Computed values

PW91 run on ordered Sn₀.₅Si₀.₅O₂(010) surface [#65], 9.7 Å thick finished: E_vac − E_VBM = 6.88 eV
LDA+U run on TiGeO4 [I41/a], (001) surface, 7.7 Å film finished: electron affinity χ = 4.81 eV